Computed values

gaseous Zn(allyl)Me | PBE0-D3(BJ) | shortest Zn-C bond length (center to ligand) 1.926 Å | r$_{max}$(Zn–C), central atom to ligand 3.700 Å | IAO atomic charge at the Zn centre 1.18 e | atoms-in-molecules (AIM) charge of the central Zn atom 0.82 e
beta-Ga$_{2}$O$_{3}$ (C2/m, no. 12), N dopant on an O site ($\mathrm{N_{O}}$), ground-state configuration in each charge state | DD-r²SCAN (remark: not checked against measurements) | ε(0/+1) − E$_{v}$ 2.01 eV | pressure coefficient of the (+1/0) charge transition level with respect to the valence band edge -8 meV/GPa | pressure coefficient of the (+1/0) transition level relative to the conduction band, as depth below the CBM 53 meV/GPa
amorphous oxide with a metal composition of In:Ga:Zn = 3:1:1, O atom (bonded to 2 In and 1 Ga; 3.05 Å from the defect) at an O vacancy holding one H (charge +1; as H on metal; the missing O was bonded to 2 In and 1 Zn; nearest metals In at 1.9 Å, In at 2.2 Å, Zn at 3.0 Å, Ga at 3.2 Å and In at 3.7 Å) | r2SCAN (remark: not checked against measurements; a learned potential made the glass; includes a lasting rearrangement of the glass; without the cell's charged background, about 0.2 eV higher per unit of positive charge; with the core hole its sign may differ) | O 1s binding energy shift without final-state effects, relative to the O average in the defect-free film 0.25 eV | ΔE$_{B}$(O 1s, initial state) with respect to the same site in the defect-free cell -0.03 eV
melt-quenched amorphous InGaZnO$_{4}$ (quench rate 3 K/ps), O atom (bonded to 2 Ga and 1 Zn at 1.80 to 1.98 Å), defect-free quenched configuration #5 | HSE06 on r²SCAN geometries (remark: such values missed their lab check; a learned potential made the glass; the sign means little, as η is near 1) | C_Q(¹⁷O) 4.49 MHz